Simulation summary

| crystal | system | method | remark | Fermi level, counted upwards from the conduction band minimum, at which the ion takes two electrons and parts into a neutral O vacancy and a distant ion (charge +1) [eV] |
|---|---|---|---|---|
| fluorine-on-oxygen substitutional defect in amorphous indium-gallium-zinc oxide (In:Ga:Zn molar ratio of 1:2:1) | O site originally coordinated by three Ga atoms at 1.88, 1.93 and 1.98 Å | r²SCAN | a learned potential made the glass; not checked against measurements; one site in one model | 1.03 |
| F on O's site in amorphous InGaZnO4 of low density (5.24 g/cm³) | at an O site originally bonded to Ga at 1.80 Å, Ga at 1.87 Å, Zn at 1.95 Å | HSE06 (relaxed in HSE06) | a learned potential made the glass; not checked against measurements; one site in one model; may include the glass's own relaxation | 0.27 |
| F_O in amorphous Ga-Zn oxide (Ga:Zn = 1:2) | O site, first coordination shell in the undefected structure: 2 Ga (1.86, 1.87 Å) + 1 Zn (2.00 Å) | r²SCAN | a learned potential made the glass; not checked against measurements; one site in one model | 0.41 |
| fluorine-on-oxygen substitutional defect in amorphous indium-gallium-zinc oxide (In:Ga:Zn molar ratio of 3:1:2) | 4-fold O site, pre-defect In–O distances 2.10/2.18/2.21/2.27 Å | HSE06 (relaxed in HSE06) | a learned potential made the glass; not checked against measurements; one site in one model | 0.77 |
| F_O in amorphous In-Ga oxide (In:Ga = 1:1) | mean of the values at the individual sites | DD-PBE0 | a learned potential made the glass; not checked against measurements; the sites that gave a value needn't be typical | 0.21 |
| F on O's site in amorphous Ga-Zn oxide (Ga:Zn = 1:5) | mean over 5 sites with 4 Zn around the replaced O | HSE | a learned potential made the glass; not checked against measurements | 0.10 |
| F_O in amorphous In-Ga oxide (In:Ga = 1:5) | O site, first coordination shell in the undefected structure: 2 Ga (1.85, 1.86 Å) + 1 In (2.18 Å) | HISS | a learned potential made the glass; not checked against measurements; one site in one model | -0.08 |
| fluorine-on-oxygen substitutional defect in amorphous indium-gallium-zinc oxide (In:Ga:Zn molar ratio of 1:1:4) | O site originally coordinated by Ga (1.82 Å) and two Zn (1.90 and 1.94 Å) | HSE | a learned potential made the glass; not checked against measurements; one site in one model | 0.56 |
| Cl on O's site in amorphous In-Zn oxide (In:Zn = 2:1) | at an O site originally bonded to Zn at 1.87 Å, In at 2.04 Å, Zn at 2.05 Å | HSE06 (relaxed in HSE06) | a learned potential made the glass; not checked against measurements; one site in one model; includes a lasting rearrangement of the glass | 1.07 |
| fluorine-on-oxygen substitutional defect in amorphous indium-gallium-zinc oxide (In:Ga:Zn molar ratio of 1:3:2) | O site originally coordinated by three Ga at 1.86, 1.87 and 2.19 Å and one In at 2.30 Å | HISS | a learned potential made the glass; not checked against measurements; one site in one model | -0.19 |
| fluorine-on-oxygen substitutional defect in amorphous indium-gallium-zinc oxide (In:Ga:Zn molar ratio of 3:1:1) | mean of the values at the individual sites | DD-PBE0 | a learned potential made the glass; not checked against measurements; the sites that gave a value needn't be typical; some of the neutral vacancies are shallow in r2SCAN, and may ionise in a larger cell | 0.50 |
| F on O's site in amorphous In-Ga-Zn oxide (In:Ga:Zn = 4:2:3) | at an O site originally bonded to Ga at 1.83 Å, Zn at 2.03 Å, In at 2.18 Å | DD-PBE0 | a learned potential made the glass; not checked against measurements; one site in one model | 0.45 |
| fluorine-on-oxygen substitutional defect in amorphous indium-gallium-zinc oxide (In:Ga:Zn molar ratio of 10:1:1) | O site, first coordination shell in the undefected structure: 2 Ga (1.86, 1.87 Å) + 1 Zn (1.97 Å) | HSE | a learned potential made the glass; not checked against measurements; one site in one model; includes a lasting rearrangement of the glass | 1.36 |
| Cl on O's site in amorphous In-Ga-Zn oxide (In:Ga:Zn = 1:1:2) | at an O site originally bonded to Zn at 1.97 Å, In at 2.12 Å, In at 2.17 Å, In at 2.30 Å | HSE | a learned potential made the glass; not checked against measurements; one site in one model; includes a lasting rearrangement of the glass | 0.18 |
| Cl_O in amorphous In-Ga oxide (In:Ga = 1:2) | 4-fold O site, pre-defect Ga–O distances 1.88/1.94/2.03/2.07 Å | r²SCAN | a learned potential made the glass; not checked against measurements; one site in one model; includes a lasting rearrangement of the glass | 0.24 |
| F_O in amorphous In-Zn oxide (In:Zn = 1:2) | O site, originally CN = 4 with r(Zn–O) = 1.96, 2.03 Å and r(In–O) = 2.06, 2.46 Å | HISS | a learned potential made the glass; not checked against measurements; one site in one model | 0.50 |
| F on O's site in amorphous In-Zn oxide (In:Zn = 1:1) | at an O site originally bonded to Zn at 1.96 Å, In at 2.09 Å, In at 2.14 Å, Zn at 2.22 Å | HSE | a learned potential made the glass; not checked against measurements; one site in one model | 0.73 |
| fluorine-on-oxygen substitutional defect in amorphous indium-gallium-zinc oxide (In:Ga:Zn molar ratio of 4:1:1) | O site with Zn–O = 2.02 Å and In–O = 2.16, 2.16, 2.39 Å before defect formation | r²SCAN | a learned potential made the glass; not checked against measurements; one site in one model | 0.98 |
| Cl_O in amorphous In-Zn oxide (In:Zn = 5:1) | mean of the values at the individual sites | HISS | a learned potential made the glass; not checked against measurements; the sites that gave a value needn't be typical; some of the neutral vacancies are shallow in r2SCAN, and may ionise in a larger cell | 0.89 |
| chlorine-on-oxygen substitutional defect in amorphous indium-gallium-zinc oxide (In:Ga:Zn molar ratio of 1:4:1) | mean of the values at the individual sites | HSE06 (relaxed in HSE06) | a learned potential made the glass; not checked against measurements; the sites that gave a value needn't be typical; some of the neutral vacancies are shallow in r2SCAN, and may ionise in a larger cell | 0.27 |
| fluorine-on-oxygen substitutional defect in amorphous indium-gallium-zinc oxide (In:Ga:Zn molar ratio of 2:1:3) | O site, originally CN = 4 with r(Zn–O) = 1.98, 2.02 Å and r(In–O) = 2.07, 2.23 Å | r²SCAN | a learned potential made the glass; not checked against measurements; one site in one model | 0.54 |
| chlorine-on-oxygen substitutional defect in amorphous indium-gallium-zinc oxide (In:Ga:Zn molar ratio of 2:1:2) | O site with Ga–O = 1.82 Å and In–O = 2.17, 2.27, 2.31 Å before defect formation | HSE06 (relaxed in HSE06) | a learned potential made the glass; not checked against measurements; one site in one model | 0.57 |
| F on O's site in amorphous In-Ga-Zn oxide (In:Ga:Zn = 5:1:6) | at an O site originally bonded to Zn at 1.90 Å, Zn at 1.93 Å, In at 2.09 Å | HSE06 (relaxed in HSE06) | a learned potential made the glass; not checked against measurements; one site in one model; includes a lasting rearrangement of the glass | 0.78 |
| F on O's site in amorphous In-Ga-Zn oxide (In:Ga:Zn = 1:3:6) | at an O site originally bonded to Ga at 1.83 Å, Zn at 2.04 Å, In at 2.13 Å | HISS | a learned potential made the glass; not checked against measurements; one site in one model | -0.17 |
| Cl on O's site in amorphous Ga-Zn oxide (Ga:Zn = 1:1) | mean over sites | r²SCAN | a learned potential made the glass; not checked against measurements | 0.31 |
| F_O in amorphous In-Ga oxide (In:Ga = 3:1) | O site, originally CN = 4 with r(Ga–O) = 1.89, 1.98 Å and r(In–O) = 2.15, 2.45 Å | HSE06 (relaxed in HSE06) | a learned potential made the glass; not checked against measurements; one site in one model; includes a lasting rearrangement of the glass | 1.09 |
| Cl on O's site in amorphous In-Ga oxide (In:Ga = 2:1) | at an O site originally bonded to Ga at 1.86 Å, Ga at 1.94 Å, In at 2.26 Å | r²SCAN | a learned potential made the glass; not checked against measurements; one site in one model; includes a lasting rearrangement of the glass | 1.40 |